1. Nb<sub>5</sub>Si<sub>3</sub> (100) [I4/mcm]/In<sub>2</sub>O<sub>3</sub> (100) [Ia-3]: r2SCAN+rVV10 (remark: this method failed a lab check: work of separation) work of separation per unit area 2.73 J/m2
2. YGe<sub>3</sub> (010) [Cmcm]/GaSb (100) [F-43m]: r2SCAN+rVV10 (remark: this method failed a lab check: work of separation) work of separation per unit area 1.84 J/m2
3. TaAs (001) [I4<sub>1</sub>md]/Ca<sub>2</sub>V<sub>2</sub>O<sub>7</sub> (100) [P-1]: r2SCAN+rVV10 (remark: this method failed a lab check: work of separation) work of separation per unit area 0.55 J/m2
4. Cu<sub>3</sub>VS<sub>4</sub> (100) [P-43m]/BN (110) [F-43m]: r2SCAN+rVV10 work of separation per unit area 0.50 J/m2